First-principles data

We ran r2SCAN+rVV10 on a surface F atom (bonded to Hf, and to In of the adsorbate; 0.1 Å above the adsorbate-free surface's top heavy atom) beside intact adsorbed InMe3 on fluorinated monoclinic HfO2(-111) surface (18.3 F/nm²) (adsorption density 0.76 nm⁻²) (remark: the surface is metastable, as it has a lower form; partly dissociated, with a bond stretched by over 18%; at best metastable, as a reacted form is lower; a bond of the surface opens) and found that its fluorine–hafnium bond length is 2.00 Å and its F–In(ads) bond length is 2.27 Å.